Simulation summary

Formula	System	Theory	Remark	Result
bare (111) face of copper	reaction HfCp(NMe2)3 → C11H22HfN3* + H* (by C-H scission; HfCp(NMe2)3 = (cyclopentadienyl)tris(dimethylamido)hafnium) at a full inhibitor layer of isopropanol (bound by iPrOH → C3H7O* + ½ H2; 3.4 per nm²), A = 1.48 nm², P = 10 Pa	transition-state theory on optB88-vdW//r2SCAN+rVV10	not checked against measurements; a product has no bond to the surface, and might desorb; the inhibitors move aside, over an unknown barrier; with estimated vibrations	log10 of the rate constant of the reverse reaction in s⁻¹ at 250 °C 11.5
bare (110) face of tungsten	reaction C2H5O* → C2H5* + O* at a full inhibitor layer of ethanol (bound by EtOH → C2H5O* + ½ H2; 6.7 per nm²), 1.48 nm² of surface per supercell	transition-state theory on rev-vdW-DF2//r2SCAN+rVV10	r2SCAN+rVV10 missed its lab check on layers' densities and losses; a lower path may exist; the products may lie far above their lowest places; with estimated vibrations	log10 of the rate constant of the reverse reaction in s⁻¹ at 250 °C -5.7
clean TiN (100) facet	reaction [C6H9]* + RuO4 → [C6H9]O2RuO2* at a full inhibitor layer of 1-hexyne (bound by BuCCH → C6H9* + ½ H2; 5.6 per nm²), A = 1.78 nm², P = 10 Pa	transition-state theory on optB88-vdW//r2SCAN+rVV10	not checked against measurements; from a constrained structure, not a true saddle; its electronic state is in doubt; other bonds change too; the rate leaves out the wait in a deeper state, so may be far too fast; the top may be a constrained point on the way into the layer; with estimated vibrations	log10 of the rate constant of the reverse reaction in s⁻¹ at 250 °C -33.4; log10 of the fraction of impinging molecules that react at 250 °C -0.1
a-HfO2 (6.7 OH/nm²)	reaction C6H6O3P* + H* → C6H6 + HO3P* at a full inhibitor layer of phenylphosphonic acid (bound by PhPO3H2 + OH* → PC6H5O3* + H* + H2O; 3.3 per nm²), 1.19 nm² of surface per supercell	transition-state theory on HSE06-D3(BJ)//r2SCAN+rVV10	r2SCAN+rVV10 missed its lab check on layers' densities and losses; one patch of a glass that a learned potential made; other bonds change too	log10 of the rate constant of the reverse reaction in s⁻¹ at 250 °C 7.7; Arrhenius activation energy for product desorption into the gas phase at 250 °C 0.58 eV; log10 of the desorption rate constant of the gaseous product in s⁻¹ at 250 °C 9.9
bare Ru(0001)	reaction Ru(tmm)(CO)3 → C7H5O3Ru* + H* (by C-H scission; Ru(tmm)(CO)3 = tricarbonyl(trimethylenemethane)ruthenium) at a full inhibitor layer of p-toluidine (bound by toluidine → C7H8N* + ½ H2; 1.9 per nm²), 1.57 nm² cell, gas at 10 Pa	transition-state theory on optB88-vdW//r2SCAN+rVV10	not checked against measurements; no path to this product was searched; the inhibitors move aside, over an unknown barrier; with estimated vibrations	log10 of the rate constant of the reverse reaction in s⁻¹ at 250 °C -12.1